DFT results

Calculations on Ge-Si bond breaking by H2O, with assistance from NH<sub>3</sub>, in the water-solvated Ge(SiH<sub>3</sub>)<sub>2</sub>(OH)-SiH<sub>3</sub> cluster model of SiGe (plus 3 explicit H2O, etchant conc. 1 M, proceeding associatively) with r²SCAN-D4/SMD//B3LYP-D4 (remark: this method missed its lab check; ωB97M-V's barriers for Ge and SiGe are far above those from measured etch rates) yield a Gibbs free energy of activation ΔG‡ at 25 °C for the greatest climb from the reactants or any previously reached minimum of 114.3 kJ mol⁻¹ and a base-10 logarithm of the per-bond Eyring rate in s⁻¹ at 25 °C and an etchant concentration of 1 mol L⁻¹ of -7.2. Calculations on the aqueous cleavage of the Zn-O bond of Zn(OH)(H2O)2-OSn(OH)3 (a cluster model of an oxide of In, Ga, Zn or Sn, such as IGZO or ITO) by HF with H3O⁺ (3 further explicit waters, etchant at 1 mol/L, its parts already together, a path on which the metal first binds the new group) with ωB97M-V/SMD//B3LYP-D4 (remark: this method missed its lab check; the metal has fewer neighbors than in many solids, so may react far more easily than its film; the metal may hold too few waters; ωB97M-V's barriers on metals are below measured ones; forms with a further bridge, which can be much lower, were left out) yield a Gibbs free energy of activation ΔG‡ at 25 °C for the greatest climb from the reactants or any previously reached minimum of 45.3 kJ mol⁻¹ and a base-10 logarithm of the per-bond Eyring rate in s⁻¹ at 25 °C and a pre-associated etchant concentration of 1 mol L⁻¹ of 4.9. With ωB97M-V/C-PCM//B3LYP-D4, we obtain for the wet-chemical oxidation of the silicon–germanium bond in Si(OH)<sub>2</sub>F–GeH<sub>3</sub> (SiGe cluster model) by aqueous peracetic acid (extra explicit H2O: 3, etchant: 1 mol/L, reaction type: multistep oxidation) (remark: this method missed its lab check; ωB97M-V's barriers for Ge and SiGe are far above those from measured etch rates) a Gibbs free energy of activation ΔG‡ at 25 °C for the greatest climb from the reactants or any previously reached minimum of 71.7 kJ mol⁻¹ and a base-10 logarithm of the per-bond Eyring rate in s⁻¹ at 25 °C and an etchant concentration of 1 mol L⁻¹ of 0.2. Calculations on the wet-chemical step in which aqueous OH⁻ breaks the Si-Cl bond on post-halogen-etch silicon (modeled as the cluster Si(SiH<sub>3</sub>)<sub>3</sub>-Cl) (2 more waters included explicitly, 1 mol dm⁻³ etchant, proceeds directly with no adduct) with r²SCAN-D4/SMD//B3LYP-D4 (remark: this method missed its lab check; rough, as its top isn't a saddle) yield a Gibbs free energy of activation ΔG‡ at 25 °C for the greatest climb from the reactants or any previously reached minimum of 33.7 kJ mol⁻¹ and a base-10 logarithm of the per-bond Eyring rate in s⁻¹ at 25 °C and an etchant concentration of 1 mol L⁻¹ of 6.9. Calculations on the aqueous cleavage of the Si-Si bond of SiF-Si at a corner of a ten-atom cage cut from silicon and capped with H, as on a (111) face (a cluster model of silicon) by acid hydrolysis with H3O⁺ (3 further explicit waters, etchant at 1 mol/L, an alternative to the lowest path found, direct path with no adduct) with r²SCAN-D4/SMD//B3LYP-D4 (remark: this method missed its lab check; a structure keeps a stray imaginary mode; probably too high, as the hydronium must stay beside the bond) yield a Gibbs free energy of activation ΔG‡ at 25 °C for the greatest climb from the reactants or any previously reached minimum of 163.9 kJ mol⁻¹. Calculations on the breaking of the Al-P bond in a cluster model of AlP, Al(OH)<sub>2</sub>(H<sub>2</sub>O)-PH<sub>2</sub>, on reaction with H<sub>3</sub>PO<sub>4</sub> in the aqueous phase (plus 3 explicit H2O, etchant conc. 1 M, route beginning with attachment of the incoming group to the metal) with ωB97M-V/C-PCM//B3LYP-D4 (remark: this method missed its lab check; the metal has fewer neighbors than in many solids, so may react far more easily than its film; the metal may hold too few waters; ωB97M-V's barriers on metals are below measured ones) yield a Gibbs free energy of activation ΔG‡ at 25 °C for the greatest climb from the reactants or any previously reached minimum of 34.5 kJ mol⁻¹ and a base-10 logarithm of the per-bond Eyring rate in s⁻¹ at 25 °C and an etchant concentration of 1 mol L⁻¹ of 6.7. Calculations on the aqueous cleavage of the Si-O bond of Si(OH)3-OPO(OH)2 (a cluster model of phosphosilicate glass) by OH⁻ with N(CH3)4⁺ (3 further explicit waters, etchant at 1 mol/L, its parts already together, an alternative to the lowest path found, associative path) with ωB97M-V/SMD//B3LYP-D4 (remark: this method missed its lab check) yield a Gibbs free energy of activation ΔG‡ at 25 °C for the greatest climb from the reactants or any previously reached minimum of 53.3 kJ mol⁻¹. Calculations on the wet-etch step in which aqueous F⁻ together with NH<sub>4</sub>⁺ breaks the Ge-Si bond of GeH<sub>2</sub>(OH)-SiH<sub>3</sub> (cluster model for SiGe) (microsolvated by 3 additional H2O, c(preassociated etchant) = 1 mol/L, associative path) with ωB97M-V/SMD//B3LYP-D4 (remark: this method missed its lab check; ωB97M-V's barriers for Ge and SiGe are far above those from measured etch rates) yield a Gibbs free energy of activation ΔG‡ at 25 °C for the greatest climb from the reactants or any previously reached minimum of 135.0 kJ mol⁻¹ and a base-10 logarithm of the per-bond Eyring rate in s⁻¹ at 25 °C and a pre-associated etchant concentration of 1 mol L⁻¹ of -10.9.